{"formula": "Cu2Pd9Zr", "sg": "P4/mmm, #123", "xc": "DFT-r2SCAN", "zirconium 4d occupation number per atom": 2.7, "barycentre of the filled part of the Zr 4d band referenced to the Fermi energy [eV]": -3.25, "palladium 4d occupation number per atom": 9.3, "barycentre of the filled part of the Pd 4d band referenced to the Fermi energy [eV]": -2.78, "copper 3d occupation number per atom": 9.8, "barycentre of the filled part of the Cu 3d band referenced to the Fermi energy [eV]": -2.12}
{"formula": "Fr2TlScBr6", "sg": "Fm-3m", "xc": "r2SCAN+rVV10", "thallium 6s occupation number per atom": 1.9, "barycentre of the filled part of the Tl 6s band referenced to the valence band edge Ev [eV]": -3.20, "thallium 6p occupation number per atom": 0.9, "scandium 3d occupation number per atom": 1.6, "bromine 4p occupation number per atom": 5.5, "barycentre of the filled part of the Br 4p band referenced to the valence band edge Ev [eV]": -1.68}
{"formula": "Pt9Si2Sb", "sg": "P4/mmm, #123", "xc": "DFT-r2SCAN", "antimony 5p occupation number per atom": 3.0, "barycentre of the filled part of the Sb 5p band referenced to the Fermi energy [eV]": -6.30}
{"formula": "La3Ir4Ga7", "sg": "C2/m", "xc": "DFT-r2SCAN", "gallium 4s occupation number per atom": 1.1, "barycentre of the filled part of the Ga 4s band referenced to the Fermi energy [eV]": -6.60, "gallium 4p occupation number per atom": 2.0, "barycentre of the filled part of the Ga 4p band referenced to the Fermi energy [eV]": -3.38}
{"formula": "GaZnLa2", "sg": "Fm-3m, #225", "xc": "DFT-r2SCAN", "gallium 4s occupation number per atom": 1.2, "barycentre of the filled part of the Ga 4s band referenced to the Fermi energy [eV]": -5.79, "gallium 4p occupation number per atom": 2.2, "barycentre of the filled part of the Ga 4p band referenced to the Fermi energy [eV]": -1.25}
{"formula": "SnIn3Ag12", "sg": "P4/mmm, #123", "xc": "DFT-r2SCAN", "silver 4d occupation number per atom": 9.8, "barycentre of the filled part of the Ag 4d band referenced to the Fermi energy [eV]": -5.08, "indium 5s occupation number per atom": 1.4, "barycentre of the filled part of the In 5s band referenced to the Fermi energy [eV]": -5.96, "indium 5p occupation number per atom": 2.5, "barycentre of the filled part of the In 5p band referenced to the Fermi energy [eV]": -3.35}
{"formula": "WBiYO6", "sg": "P-31c, #163", "xc": "DFT-r2SCAN", "tungsten 5d occupation number per atom": 3.0, "barycentre of the filled part of the W 5d band referenced to the valence band edge Ev [eV]": -5.12, "oxygen 2p occupation number per atom": 4.9, "barycentre of the filled part of the O 2p band referenced to the valence band edge Ev [eV]": -3.18}
{"formula": "MnCr3P6O24", "sg": "P1, #1", "xc": "r2SCAN+U", "oxygen 2p occupation number per atom": 4.9, "barycentre of the filled part of the O 2p band referenced to the valence band edge Ev [eV]": -3.26}